DFT results

Compound	Case	Method	Remark	Result
*HCN → *CH + *N on the Al/Ni-terminated NiAl(110) facet	-	r2SCAN+rVV10//rev-vdW-DF2	the same calculation in rev-vdW-DF2 missed its lab check	Ea from the adsorbed reactant 1.45 eV; apparent activation barrier, referenced to the gas-phase reactant -0.08 eV
BCl₃* → BCl₂* + Cl* on Ir(111)	-	optB88-vdW//rev-vdW-DF2	the same calculation in rev-vdW-DF2 missed its lab check	Ea from the adsorbed reactant 0.09 eV; apparent activation barrier, referenced to the gas-phase reactant -1.14 eV
the reaction Ti(N(CH3)2)N* → Ti(N(CH3)2)* + N* on N/Ti-terminated TiN(100)	-	r2SCAN+rVV10//rev-vdW-DF2	the same calculation in rev-vdW-DF2 missed its lab check	Ea from the adsorbed reactant 3.39 eV
dissociation step *CNC(CH₂)NC → *CH₂CNC + *CN on N/Ru(0001) with 3.9 N atoms per nm² already on the surface	slab area 1.02 × 10⁻¹⁴ cm² per cell	optB88-vdW//rev-vdW-DF2	the same calculation in rev-vdW-DF2 missed its lab check on clean surfaces' barriers; the layer rearranges into a higher form than its reference, and a lower one may exist; the search may have missed a lower arrangement of the layer	Ea from the adsorbed reactant 1.09 eV; activation energy of the reverse reaction from the separately adsorbed products 0.91 eV; difference in gas-referenced transition-state energy between the covered and clean surfaces (covered − clean) 1.16 eV
*CH₂CHCH → *CHCHCH + *H on the Ni/Si-terminated NiSi(111) facet	-	optB88-vdW//rev-vdW-DF2	the same calculation in rev-vdW-DF2 missed its lab check	Ea from the adsorbed reactant 0.87 eV
CH₂CCHCCH(a) → CH₂CCH(a) + CHC(a) on the molybdenum (111) surface	-	optB88-vdW//rev-vdW-DF2	the same calculation in rev-vdW-DF2 missed its lab check	Ea from the adsorbed reactant 0.62 eV; apparent activation barrier, referenced to the gas-phase reactant -4.31 eV
splitting of chemisorbed CHC(CH)N into adsorbed CHCCH and a nitrogen adatom on Si-terminated CoSi₂(111)	-	rev-vdW-DF2	this method missed its lab check; the surface itself rearranges; a much lower path may exist	Ea from the adsorbed reactant 1.75 eV
bond scission in SiCl₂CH₃* yielding SiClCH₃* + Cl* on hexagonal MoSi₂(101̄1) terminated by Si atoms	-	rev-vdW-DF2	this method missed its lab check	Ea from the adsorbed reactant 0.16 eV
CH₃C(O)NC* → CH₂C(O)NC* + H* on Ni(111)	-	r2SCAN+rVV10//rev-vdW-DF2	the same calculation in rev-vdW-DF2 missed its lab check	Ea from the adsorbed reactant 1.29 eV
CH₃I* → CH₃* + I* on Rh(111)	-	rev-vdW-DF2	this method missed its lab check	Ea from the adsorbed reactant 0.40 eV; apparent activation barrier, referenced to the gas-phase reactant -0.80 eV
elementary step Si(CH₃)₂(OC(CH₃)(CHC(CH₃)(O)))* → Si(CH₃)₂* + acac* over Co(0001)	acac: acetylacetonate	rev-vdW-DF2	this method missed its lab check	Ea from the adsorbed reactant 0.69 eV
CH₃CO* → CH₃C* + O* on Cu(111)	-	r2SCAN+rVV10//rev-vdW-DF2	the same calculation in rev-vdW-DF2 missed its lab check	Ea from the adsorbed reactant 1.58 eV
reaction W((CH3)3CN)2(N(CH3)2)* → W((CH3)3CN)2* + N(CH3)2* on Si-terminated tetragonal WSi2(112)	-	rev-vdW-DF2	this method missed its lab check; the barrier may be too low, as DFT didn't follow the whole path	Ea from the adsorbed reactant 0.32 eV
reaction Mo((CH3)3CN)N* → Mo((CH3)3CN)* + N* on Mo/N-terminated β-Mo2N(001)	-	optB88-vdW//rev-vdW-DF2	the same calculation in rev-vdW-DF2 missed its lab check; the program warned about an electronic state	Ea from the adsorbed reactant 1.06 eV
the reaction RhCp(CO)2* → RhCp(CO)* + CO* on Al/Rh-terminated RhAl(110)	-	RPBE//rev-vdW-DF2	-	Ea from the adsorbed reactant 0.17 eV; apparent activation barrier, referenced to the gas-phase reactant -0.87 eV
*CH₃CHCHC(CH₃)O → *CH₃CCHC(CH₃)O + *H on the Al/Sc-terminated Al₃Sc(111) facet	-	optB88-vdW//rev-vdW-DF2	the same calculation in rev-vdW-DF2 missed its lab check	Ea from the adsorbed reactant 0.93 eV; apparent activation barrier, referenced to the gas-phase reactant -1.37 eV
splitting of chemisorbed SiClOCH₃ into adsorbed SiOCH₃ and a chlorine adatom on Si-terminated TaSi₂(101̄2)	-	r2SCAN+rVV10//rev-vdW-DF2	the same calculation in rev-vdW-DF2 missed its lab check	Ea from the adsorbed reactant 0.45 eV
the reaction SiHCl2* → SiHCl* + Cl* on Si-terminated ZrSi2(021) (axes c < a < b)	-	optB88-vdW//rev-vdW-DF2	the same calculation in rev-vdW-DF2 missed its lab check	Ea from the adsorbed reactant 0.41 eV
the reaction NO* → N* + O* on Al-terminated RuAl(100)	-	RPBE//rev-vdW-DF2	-	Ea from the adsorbed reactant 0.03 eV
CCCCC(a) → CCCC(a) + C(a), IrAl(110), Al/Ir termination	-	optB88-vdW//rev-vdW-DF2	the same calculation in rev-vdW-DF2 missed its lab check	Ea from the adsorbed reactant 2.01 eV
elementary step CHCHCHCHCCHCHCH* → CHCHCHCHC* + CHCHCH* on θ-CuAl₂(001) with Al termination	-	r2SCAN+rVV10//rev-vdW-DF2	the same calculation in rev-vdW-DF2 missed its lab check; the surface itself rearranges	Ea from the adsorbed reactant 1.46 eV
the reaction CH3CH(CH3)CH3* → CH3C(CH3)CH3* + H* on N-terminated ε-TaN(10-11)	-	rev-vdW-DF2	this method missed its lab check	Ea from the adsorbed reactant 0.52 eV; apparent activation barrier, referenced to the gas-phase reactant -0.17 eV
the reaction Ti(C6H6)* → Ti(cyclo[CCHCHCHCHCH])* + H* on Si-terminated C49-TiSi2(021) (axes a < c < b)	-	RPBE//rev-vdW-DF2	-	Ea from the adsorbed reactant 2.14 eV
H transfer from adsorbed cyclo[C(CH₂CH₃)CH₂CH₂CH₂CH] to the Si-terminated IrSi(011) surface (indexed with b < a < c) to form adsorbed cyclo[C(CH₂CH₃)CH₂CH₂CHCH]	-	r2SCAN+rVV10//rev-vdW-DF2	the same calculation in rev-vdW-DF2 missed its lab check	Ea from the adsorbed reactant 0.76 eV; apparent activation barrier, referenced to the gas-phase reactant -0.70 eV